Within r2SCAN, KPaTeO6 [P-31c] is found to have an electron density of states mass of 19 m_e, an effective density of conduction states at 300 K of 2e+21 per cm³, a distance to the next conduction band of 0.00 eV, a hole mass of 4.6 m_e, a hole density of states mass of 8.0 m_e and an effective density of valence states at 300 K of 5.7e+20 per cm³. TlTiSbO6 [P312] was studied in r2SCAN, where its electron density of states mass equals 0.31 m_e, its effective density of conduction states at 300 K equals 4.4e+18 per cm³, its distance to the next conduction band equals 1.42 eV, its hole mass equals 3.8 m_e, its hole density of states mass equals 18 m_e and its effective density of valence states at 300 K equals 1.9e+21 per cm³. Within r2SCAN+rVV10, Fr2RbNbTe4 [I-42m] is found to have an electron density of states mass of 1.1 m_e, an effective density of conduction states at 300 K of 2.9e+19 per cm³, a distance to the next conduction band of 0.01 eV, a hole mass of 1.2 m_e, a hole density of states mass of 2.0 m_e and an effective density of valence states at 300 K of 7e+19 per cm³. YScCS [P6$_{3}$mc, no. 186] was studied in r2SCAN, where its electron density of states mass equals 1.0 m_e, its effective density of conduction states at 300 K equals 2.5e+19 per cm³, its distance to the next conduction band equals 0.46 eV, its hole mass equals 0.46 m_e, its hole density of states mass equals 0.70 m_e and its effective density of valence states at 300 K equals 1.5e+19 per cm³. Cu$_{2}$InBS$_{4}$ [I-4, no. 82] was studied in r2SCAN, where its electron density of states mass equals 0.24 m_e, its effective density of conduction states at 300 K equals 2.9e+18 per cm³, its distance to the next conduction band equals 0.78 eV, its hole mass equals 1.4 m_e, its hole density of states mass equals 7.7 m_e and its effective density of valence states at 300 K equals 5.4e+20 per cm³. RbBiMnCl6 [P-31c] was studied in r2SCAN+U+rVV10, where its electron density of states mass equals 1.1 m_e, its effective density of conduction states at 300 K equals 3e+19 per cm³, its distance to the next conduction band of its spin equals 0.00 eV, its distance to the conduction bottom of the other spin equals 0.07 eV, its hole mass equals 19 m_e and its hole density of states mass equals 11 m_e. Within r2SCAN+rVV10, C7H9AgF4O4S2 [P-1] is found to have an electron density of states mass of 9.7 m_e, an effective density of conduction states at 300 K of 7.6e+20 per cm³, a distance to the next conduction band of 0.02 eV, a hole mass of 4.3 m_e, a hole density of states mass of 4.9 m_e and an effective density of valence states at 300 K of 2.7e+20 per cm³. Na$_{2}$CuNiF$_{6}$ [P2$_{1}$/c, no. 14] was studied in r2SCAN+U, where its electron density of states mass equals 17 m_e, its effective density of conduction states at 300 K equals 1.8e+21 per cm³, its distance to the next conduction band of its spin equals 2.55 eV, its hole mass equals 20 m_e, its hole density of states mass equals 11 m_e and its effective density of valence states at 300 K equals 9.3e+20 per cm³. C13H10Br2N2 [C2/c] was studied in r2SCAN+rVV10, where its electron density of states mass equals 4.4 m_e, its effective density of conduction states at 300 K equals 2.3e+20 per cm³, its distance to the next conduction band equals 0.00 eV, its hole mass equals 7.7 m_e, its hole density of states mass equals 7.3 m_e and its effective density of valence states at 300 K equals 4.9e+20 per cm³. KAgMnBr$_{6}$ [P312, no. 149] was studied in r2SCAN+U+rVV10, where its electron density of states mass equals 5.6 m_e, its effective density of conduction states at 300 K equals 3.4e+20 per cm³, its distance to the next conduction band of its spin equals 0.15 eV, its hole mass equals 7.8 m_e, its hole density of states mass equals 7.7 m_e and its effective density of valence states at 300 K equals 5.4e+20 per cm³. Within r2SCAN+U, AgV(SO$_{4}$)$_{2}$ [R-3, no. 148] is found to have an electron density of states mass of 4.8 m_e, an effective density of conduction states at 300 K of 2.7e+20 per cm³, a distance to the next conduction band of its spin of 1.71 eV, a distance to the conduction bottom of the other spin of 1.27 eV, a hole mass of 5.7 m_e and a hole density of states mass of 7.1 m_e. Within r2SCAN, AgSbF$_{6}$ [P4$_{2}$/mcm, no. 132] is found to have an electron density of states mass of 0.53 m_e, an effective density of conduction states at 300 K of 9.7e+18 per cm³, a distance to the next conduction band of 1.53 eV, a hole mass of 6.1 m_e, a hole density of states mass of 8.5 m_e and an effective density of valence states at 300 K of 6.2e+20 per cm³.